Simulation summary

PBE0@PBE predicts that an atomically thin sheet of Ag$_{2}$BrI (space group P6$_{3}$mc, No. 186) (3-layer) (remark: doubtful) has an E$_{vac}$ − E$_{VBM}$ of 7.22 eV.
HSE03 predicts that the (110) facet of Pb$_{2}$HgO$_{2}$Cl$_{2}$ (space group C2/m, No. 12) (7.3 Å thick) has an E$_{vac}$ − E$_{VBM}$ of 7.30 eV.
mBEEF predicts that the (100) facet of CdHg$_{2}$ZnS$_{4}$ (space group I$\bar{4}$2m, No. 121) (14.3 Å thick) has an E$_{vac}$ − E$_{VBM}$ of 6.73 eV.
DFT (LDA) predicts that a sheet of SnSe5 (space group C2/m) (1 layer) has an E$_{vac}$ − E$_{VBM}$ of 6.06 eV.